Cs2TiF4Cl2 (C2/m), +1.6% biaxial strain in the (001) plane by DFT-PBEsol → first-shell F bond distance (max.) 1.855 Å, out-of-plane strain normal to (001) -1.684 %
CaCu4P2 (R-3m), +1% biaxial strain in the (0001) plane by HISS → near-Fermi-level density of states (DOS, window half-width ≈ 0.2 eV) 0.058 states/eV per atom, strain energy 2.090 meV atom⁻¹, mean in-plane stress σ_∥ (positive = tensile) 2.308 GPa
1T-TaTe2 (P-3m1, trigonal) by optB86b-vdW → near-Fermi-level density of states (DOS, window half-width ≈ 0.4 eV) 0.565 states/eV per atom
SnSi3 (R3m, rhombohedral), -1.6% isotropic strain within the (0001) plane by SevenNet-l3i5 (machine-learned potential) → strain energy 4.796 meV atom⁻¹, mean in-plane stress σ_∥ (positive = tensile) -2.033 GPa
SrMgZnGa2 (I-4m2), +1.5% biaxial strain in the (110) plane by rev-vdW-DF2 → atomic volume 22 Å^3/atom
AlAuHf (P63/mmc, hexagonal) by SevenNet-l3i5 (machine-learned potential) → atomic volume 18 Å^3/atom
Zr2As (P-62m, hexagonal) by BEEF-vdW → atomic volume 20 Å^3/atom
Cu2HOCl (P4mm) by MS1 → calculated lowest direct band-gap energy E_dir 0.703 eV